Simulation summary

* CuIn2BiSe2 in I-4m2, #119: r2SCAN+SOC volume 28.9 Å³/atom
* TiNi4Al5 in P4/mmm, #123, -2% biaxial strain in the (001) plane: r²SCAN volume 12.4 Å³/atom